compound & space group & theory & bulk modulus [GPa] \\
\hline
Mo2WAl & P4/mmm, no. 123 & r2SCAN & 232 \\
SnGeSSe3 & Cm, no. 8 & rVV10 & 36 \\